DFT results

r2SCAN+D3(BJ)-ATM+SOC run on Mo3Nb4V2(10-10) surface (P-3m1, No. 164), 15.5 Å slab finished: DOS within ~0.2 eV of EF = 1.037 states/eV per atom
rev-vdW-DF2 run on InMg2Ru(0001) surface (P6_3/mmc, No. 194), 12.5 Å slab finished: workfunction = 3.49 eV
HSE06 run on FeGeNb(010) surface (Pnma, No. 62), 9.5 Å slab finished: workfunction = 4.32 eV
SevenNet-l3i5 (machine-learned potential) run on FeAs4 (C2/m) finished: average volume per atom = 18.6 Å³ per atom
MS-B86bl run on Pt2Pd (I4/mmm), (110) surface, 3.9 Å film (remark: doubtful: it includes the strain energy of another functional's geometry) finished: E_surf = 2.01 J/m^2
HSE06 run on HgMg2S2Se (Cm) finished: calculated bandgap = 1.60 eV
optPBE-vdW run on PdPtSe2Te2(010) surface (Pc, No. 7), 6.5 Å slab (remark: doubtful: it includes the strain energy of another functional's geometry) finished: E_surf = 0.28 J/m^2
r2SCAN run on HfIr4TiZn2 (P4/mmm, No. 123), neutral V(Hf) center, supercell of 32 atoms finished: mean outward relaxation of the nearest neighbours around the defect = -0.063 Å, largest atomic shift in the host crystal = 0.063 Å